Calculated properties

At the TASK level, oxygen vacancy near the a-ZrO2/a-Al2O3 interface (1.8 Å into the amorphous ZrO2 from interface 1, at a site bonded to 4 Zr) (remark: one site in one model; a lower structure may be missing; the same calculation in HSE06 missed its lab check) shows an effective U for charge state +1 of 0.15 eV.
According to HISS, amorphous In-Ga-O (In:Ga = 2:1) containing one interstitial O2 molecule (at a site beside a void where it rests at charge 0 as a triplet O2 molecule, with O bonded to In at 2.62 Å, and O bonded to no metal) (remark: a learned potential made the glass; not checked against measurements, and a related check on crystals missed; one site in one model) has a defect correlation energy U_eff of 0.40 eV.
According to HSE06 hybrid DFT, a Ge vacancy near the interface of SiO2 on Si0.75Ge0.25(001) strained to Si (7.7 Å into the Si0.75Ge0.25 from interface 1, at a site bonded to 1 Ge + 3 Si) (remark: one site in one model; not converged with the cell's size; this method missed its lab check) has an effective U for charge state 0 of 0.35 eV and an effective U for charge state -1 of 0.31 eV.
At the HISS level, N_O in amorphous In-Zn oxide (In:Zn = 1:3) (at an O site originally bonded to Zn at 1.96 Å, Zn at 1.96 Å, Zn at 2.00 Å, Zn at 2.05 Å) (remark: a learned potential made the glass; not checked against measurements, and a related check on crystals missed; a single hole may be bound too weakly; one site in one model) shows a defect correlation energy U_eff of 0.44 eV.
According to HISS, a Ge vacancy near the interface of pseudomorphic Si0.5Ge0.5 on Si(001) (0.7 Å into the Si0.5Ge0.5 from interface 1, at a site bonded to 1 Ge + 3 Si) (remark: one site in one model; a nearby site is lower; a lower state of another sort isn't counted; includes a wider rearrangement of the stack; the same calculation in HSE06 missed its lab check) has an effective U for charge state -1 of 0.28 eV.
According to HSE06 (relaxed in HSE06), a hole-induced peroxide defect (self-trapped holes, net charge +2) in amorphous In-Ga-Zn oxide of atomic ratio In:Ga:Zn = 1:1:4 (on atoms within a few Å of an O site at the top of the valence band, originally bonded to Zn at 1.93 Å, Zn at 1.98 Å, Zn at 2.00 Å, Zn at 2.04 Å) (remark: a learned potential made the glass; not checked against measurements, and a related check on crystals missed; one site in one model; a lower form of another sort isn't counted) has a defect correlation energy U_eff of -0.66 eV.
At the HSE06 hybrid DFT level, V_Si near the Si3N4/Si(001) interface (9.3 Å into the Si from interface 2, at a site bonded to 4 Si) (remark: one site in one model; a nearby site is lower; a lower state of another sort isn't counted; the defect moves or rebonds away from this site; this method missed its lab check) shows an effective U for charge state 0 of 0.57 eV and an effective U for charge state -1 of 0.23 eV.
At the r2SCAN meta-GGA level, an O-site vacancy near the SiO2 (nitrided)/SiC (4H, polar faces) interface (2.3 Å into the amorphous SiO2 from interface 2, the C face, (000-1), of 4H-SiC against nitrided SiO2, at a site bonded to 2 Si) (remark: one site in one model; not converged with the cell's size; the same calculation in HSE06 missed its lab check) shows an effective U for charge state +1 of -0.75 eV.